Calculated properties

Compound	Space group	Case	Method	Remark	Result	lab value
β-SiC	-	As incorporated on the C sublattice	DD-RSH-CAM + a hydrogenic model with r2SCAN's band mass	this method missed its lab check	transition level above valence band (+1/0) 2.40 eV; transition level below conduction band (+1/0) 0.04 eV	SiC (4H, P63mc): defect level below the conduction band = 66.8 meV (for As, donor, hexagonal site), defect level below the conduction band = 127 meV (for As, donor, cubic site)
isolated neutral Li–Mn diatomic system	-	lowest electronic state found, spin-unrestricted	scalar-relativistic LDA	unlike r2SCAN's	net number of unpaired spins (1.3 Å apart) 2	-
gas-phase ion-pair formation e⁻ + GaMe2(vinyl) → GaMe(vinyl)⁺ + CH3⁻ + e⁻	-	-	B2GP-PLYP-D3(BJ)//ωB97X-D3(BJ)	not checked against measurements	thermochemical threshold energy at 0 K 9.18 eV	-
AlCl3 on H-precovered Co(0001) at one monolayer, H in fcc hollows	-	coverage 1.19 per nm², intact	r2SCAN+rVV10	-	deformation energy of the surface 0.11 eV; deformation energy of the adsorbate 0.31 eV; interaction energy of the deformed adsorbate and surface -1.12 eV; nonlocal dispersion term of the adsorption energy -0.40 eV; zero-point energy change on adsorption 0.01 eV; highest harmonic wavenumber of the adsorbate 558 cm-1	-
thermal ALD of IrSi on Si-terminated IrSi(011) (axes b < a < c) from Ir(acac)(CO)2, then Si2Cl6, then H2	-	doses: 10 Pa for 2 s then 100 Pa for 10 s then 100 Pa for 10 s, with 5 s purges, acac: acetylacetonate	a mean-field microkinetic model on rev-vdW-DF2 (worse than guessing on published processes)	this model missed its lab check; growth from the precursor alone may be false; the precursor already loosens a ligand as it lands; the model has no sink for the precursor's carbon, so any that stays limits growth; saturation is unsure, as dense layers rebuild the surface; self-limited growth, off the film's composition	net Ir growth per cycle (300 °C) 5.8 atoms/nm²; net Si growth per cycle (300 °C) 0.44 atoms/nm²	-
a-InGaZnO (In:Ga:Zn = 4:2:3)	-	In atom (bonded to 6 O at 2.04 to 2.30 Å), defect-free, quenched sample 6	HSE06 on r2SCAN geometries	such values missed their lab check, which had only other elements; a learned potential made the glass; the sign means little, as η is near 1	quadrupole coupling C_Q of ¹¹⁵In 251 MHz	-
polar orthorhombic (Pca21) Hf0.5Zr0.5O2	-	(111) film at -1% biaxial strain, one quasi-random Hf16Zr16O64 cell, uniform polarization reversal through the tetragonal structure	r2SCAN+rVV10	not checked against measurements	switching barrier 62.5 meV per formula unit; spontaneous polarization (half the charge switched along c) 56.0 μC/cm²; spontaneous polarization (normal to the film) 33.0 μC/cm²	-
molybdenite (MoS2)	P6_3/mmc, No. 194	H in an interstitial position, 2H polytype, at the measured lattice, charge -1, atom: S with 3 Mo at 2.39 to 2.41 Å, 4.5 Å from the defect	PBEsol ΔSCF on r2SCAN geometries	such values missed their lab check, which had only other elements	core-level S 2p binding-energy shift (relative to the perfect crystal) -0.44 eV	-
the reaction Zn(Me-amd)* → Zn* + Me-amd* on Rh(111)	-	Me-amd: N,N'-dimethylacetamidinate	r2SCAN+rVV10//rev-vdW-DF2	the same calculation in rev-vdW-DF2 missed its lab check; the slab's lower magnetic state isn't used	activation barrier from the adsorbed reactant 0.07 eV	-
a free-standing (010) film of 6 cation layers cut from monoclinic (P21/c) HfO2	-	with 4 H2O taken up on each face per 26 Å² cell	HSE06 on r2SCAN+rVV10 geometries	the same calculation in r2SCAN+rVV10 missed its lab check	surface energy (mean of both faces, relative to the crystal and free H2O at 0 K) -0.8 J/m2; energy change from the bare film (per H2O taken up, negative if favorable) -0.919 eV	-
a-InGaZnO (In:Ga:Zn = 2:1:1)	-	In atom (bonded to 4 O; to 6 O without the defect; 3.24 Å from the defect) at interstitial H (charge -1; as a hydroxyl; nearest metals Ga at 2.5 Å, Ga at 2.6 Å, In at 2.7 Å, In at 2.7 Å and In at 2.8 Å)	DFT (r2SCAN)	such values missed their lab check, which had only other elements; a learned potential made the glass; metals trap two of the electrons, and in HSE06 such forms are almost never as stable as charge +1; includes a lasting rearrangement of the glass; the sign means little, as η is near 1	quadrupole coupling C_Q of ¹¹⁵In -99 MHz; field-gradient asymmetry η 0.98	-
alpha-Ti	P63/mmc	F migration by the interstitial mechanism, path: the lowest for long-range travel	DFT (r2SCAN)	the same calculation in PBEsol missed its lab check	lowest principal value of the saddle's elastic dipole less the ground state's orientation average (positive if it expands the crystal) 3.2 eV; middle principal value of the saddle's elastic dipole less the ground state's orientation average (positive if it expands the crystal) 5.2 eV; highest principal value of the saddle's elastic dipole less the ground state's orientation average (positive if it expands the crystal) 5.3 eV	-
bulk CaF2	Fm-3m	etch reaction CaF2(s) + 2 CH4(g) → Ca(CH3)2(g) + 2 HF(g)	HSE06-D3(BJ)//r2SCAN+rVV10	only r2SCAN+rVV10 has a lab check's verdict	overall reaction energy per atom removed 9.91 eV	-
single added Cu atom in borophosphosilicate glass of composition B:P:Si = 3:2:14	-	mean over cells' lowest sites	DD-PBE0 on r2SCAN geometries	not checked against measurements; the glass is a bond-switching model	transition level above valence band (+2/+1) 3.29 eV; transition level above valence band (+1/-1) 6.77 eV	-
gas-phase reaction SiCl(CH3)3 + Si(OSiH3)3 → Si(CH3)3 + SiCl(OSiH3)3	-	second reactant: a molecular model of an E′ centre, which is a threefold Si with an unpaired electron; surface modeled: silica	PW6B95-D3(BJ)//ωB97X-D3(BJ)	not checked against measurements	reaction enthalpy at 298 K -5.2 kJ/mol	-
the reaction cyclo[C(CH2CH3)CH(O)CHCHCHCH]* → cyclo[C(CH2CH2)CH(O)CHCHCHCH]* + H* on Ru(10-11)	-	-	RPBE//rev-vdW-DF2	-	activation barrier from the adsorbed reactant 0.81 eV	-